Calculated properties

Compound & Symmetry & System & Theory & Ionization potential (IP) [eV] \\
\hline
Ag2 Si1 Te3 & Cc, No. 9 & (11$\bar{1}$) surface, Te termination above Te and Si, from the bulk band edges & HSE06 & 5.17 \\